Computed values

[r2SCAN meta-GGA] wurtzite gallium(III) nitride, F(N)-Sn(Ga) complex, ground-state configuration in each charge state (remark: the pair may not be bound; not checked against measurements): lowest eigenvalue of the elastic dipole tensor in charge state +3, with the Fermi level at the VBM (positive for lattice expansion) = 9.7 eV, intermediate principal value of the elastic dipole tensor (positive = expansive) for charge state +3, Fermi level at the VBM = 23.7 eV, maximum eigenvalue of the elastic dipole tensor P_ij for q = +3 and E_F = E_VBM (positive = expansive) = 23.7 eV
[r2SCAN meta-GGA] a-InGaZnO (In:Ga:Zn = 2:1:3), Ga atom (bonded to 4 O; to 5 O without the defect; 3.08 Å from the defect) at interstitial H (charge +1; as a hydroxyl; nearest metals Zn at 2.4 Å, Ga at 2.4 Å, In at 2.4 Å, Zn at 2.6 Å and In at 2.7 Å) (remark: such values missed their lab check; a learned potential made the glass; includes a lasting rearrangement of the glass): nuclear quadrupole coupling constant C_Q of ⁷¹Ga = 15.2 MHz, η_Q = 0.28